First-principles data

Calculations on Pt4TiSi3 (Pm) (-2.4% biaxial strain in the (010) plane, other dimensions held) with PBEsol yield a nearest-neighbor distance averaged over all atoms of 2.396 Å, a minimum first-shell distance around Pt of 2.348 Å and a distance from platinum to the furthest atom in its first coordination sphere of 2.904 Å.
Calculations on Ti2ZrHfO8 (P2) ([010] axis strained by +1.5%, remaining dimensions unchanged) with r²SCAN yield a nearest-neighbor distance averaged over all atoms of 1.920 Å, a minimum first-shell distance around Zr of 2.051 Å and a distance from zirconium to the furthest atom in its first coordination sphere of 2.173 Å.
With r²SCAN, we obtain for a sheet of AlIn4GaTe3Se3 (-0.75% biaxial strain in its plane) a nearest-neighbor distance averaged over all atoms of 2.584 Å, a thickness excluding van der Waals radii of 5.515 Å, a minimum first-shell distance around Ga of 2.511 Å and a distance from gallium to the furthest atom in its first coordination sphere of 2.712 Å.
Calculations on Nb2LiNaO6 (R3) (strained +0.75% in shear between [0001] and [11-20]) with PBEsol yield a nearest-neighbor distance averaged over all atoms of 1.955 Å, a minimum first-shell distance around O of 1.878 Å and a distance from oxygen to the furthest atom in its first coordination sphere of 2.298 Å.
With PBE, we obtain for GaInAg2S4 (I-4) ([001] axis strained by -2.4%, remaining dimensions unchanged) a nearest-neighbor distance averaged over all atoms of 2.388 Å, a minimum first-shell distance around Ga of 2.303 Å and a distance from gallium to the furthest atom in its first coordination sphere of 2.303 Å.
Calculations on SrMnSbF (P4/nmm) (+1.5% biaxial strain in the (001) plane, other dimensions held) with r²SCAN yield a nearest-neighbor distance averaged over all atoms of 2.651 Å, a minimum first-shell distance around Mn of 2.761 Å and a distance from manganese to the furthest atom in its first coordination sphere of 3.104 Å.
With PBE, we obtain for La4N2Se3 (Pnnm) (in the La4N2S3 lattice) a nearest-neighbor distance averaged over all atoms of 2.567 Å and an average distance from the Se site to its first coordination shell of 3.019 Å.
With PBE, we obtain for Ga3Lu (Pm-3m) ([111] axis strained by +4.5%, remaining dimensions unchanged) a nearest-neighbor distance averaged over all atoms of 2.980 Å, a minimum first-shell distance around Ga of 2.980 Å and a distance from gallium to the furthest atom in its first coordination sphere of 3.070 Å.
With PBEsol, we obtain for PtNiSi2 (Pm) (+4.5% shear strain between [100] and [010]) a nearest-neighbor distance averaged over all atoms of 2.348 Å, a minimum first-shell distance around Ni of 2.296 Å and a distance from nickel to the furthest atom in its first coordination sphere of 3.027 Å.
Calculations on rutile SnO2 (+2.4% biaxial strain parallel to (110), zero out-of-plane strain) with PBEsol yield a nearest-neighbor distance averaged over all atoms of 2.092 Å, a minimum first-shell distance around Sn of 2.076 Å and a distance from tin to the furthest atom in its first coordination sphere of 2.123 Å.
With PBEsol, we obtain for wurtzite InN (P63mc) (-2.25% biaxial strain in the (11-20) plane, other dimensions held) a nearest-neighbor distance averaged over all atoms of 2.125 Å, a minimum first-shell distance around In of 2.125 Å and a distance from indium to the furthest atom in its first coordination sphere of 2.133 Å.
Calculations on Hf2S (P6_3/mmc) (+1% biaxial strain parallel to (11-20), zero out-of-plane strain) with PBE yield a nearest-neighbor distance averaged over all atoms of 2.653 Å, a minimum first-shell distance around Hf of 2.653 Å and a distance from hafnium to the furthest atom in its first coordination sphere of 2.657 Å.
Calculations on NiMnCoRu (Pmmm) (in the RuCoPdNi lattice) with PBE yield a nearest-neighbor distance averaged over all atoms of 2.587 Å and an average Mn-site bond length (12 nearest neighbors) of 2.642 Å.
Calculations on V2NbTaO10 (Pm) (+1% biaxial strain parallel to (100), zero out-of-plane strain) with PBE yield a nearest-neighbor distance averaged over all atoms of 1.789 Å, a minimum first-shell distance around V of 1.641 Å and a distance from vanadium to the furthest atom in its first coordination sphere of 1.989 Å.
With PBE, we obtain for PtSc5Sb3 (P6_3/mcm) (in the Sc5NiSb3 lattice) a nearest-neighbor distance averaged over all atoms of 2.857 Å and an average Pt-site bond length (6 nearest neighbors) of 2.714 Å.
Calculations on MgZrRuIn (P4mm) (+3% uniaxial strain along [110], other dimensions held) with PBEsol yield a nearest-neighbor distance averaged over all atoms of 2.804 Å, a minimum first-shell distance around Ru of 2.693 Å and a distance from ruthenium to the furthest atom in its first coordination sphere of 2.866 Å.
With PBEsol, we obtain for VAgKF6 (F-43m) (in the KNaVF6 lattice) a nearest-neighbor distance averaged over all atoms of 2.004 Å and an average Ag-site bond length (6 nearest neighbors) of 2.269 Å.
With PBE, we obtain for Y2GeSnO7 (Cm) (-2.25% biaxial strain in the (010) plane, other dimensions held) a nearest-neighbor distance averaged over all atoms of 1.909 Å, a minimum first-shell distance around Ge of 1.740 Å and a distance from germanium to the furthest atom in its first coordination sphere of 1.804 Å.
Calculations on NbTaN2 (C2/m) (strained +1.5% in shear between [001] and [010]) with r²SCAN yield a nearest-neighbor distance averaged over all atoms of 2.137 Å, a minimum first-shell distance around Nb of 2.182 Å and a distance from niobium to the furthest atom in its first coordination sphere of 2.373 Å.
With PBE, we obtain for a sheet of ZrAsBr (isotropic in-plane strain of +4%) a nearest-neighbor distance averaged over all atoms of 2.738 Å, a thickness excluding van der Waals radii of 3.114 Å, a minimum first-shell distance around Zr of 2.637 Å and a distance from zirconium to the furthest atom in its first coordination sphere of 2.941 Å.
Calculations on LiPbAlBi2 (Pmmm) (+3.6% biaxial strain in the (001) plane, other dimensions held) with LDA yield a nearest-neighbor distance averaged over all atoms of 2.929 Å, a minimum first-shell distance around Pb of 3.004 Å and a distance from lead to the furthest atom in its first coordination sphere of 3.556 Å.
Calculations on AuBSe2 (P3m1) (-4.5% biaxial strain parallel to (0001), zero out-of-plane strain) with PBE+D3(BJ) yield a nearest-neighbor distance averaged over all atoms of 2.210 Å, a minimum first-shell distance around B of 1.971 Å and a distance from boron to the furthest atom in its first coordination sphere of 1.975 Å.
Calculations on Ta3B2Si (P-3m1) ([0001] axis strained by +2.4%, remaining dimensions unchanged) with LDA yield a nearest-neighbor distance averaged over all atoms of 2.316 Å, a minimum first-shell distance around Ta of 2.227 Å and a distance from tantalum to the furthest atom in its first coordination sphere of 2.300 Å.
With PBE, we obtain for SnAg4Mg (F-43m) (in the MgCu4Sn lattice) a nearest-neighbor distance averaged over all atoms of 2.647 Å and an average Ag-site bond length (6 nearest neighbors) of 2.506 Å.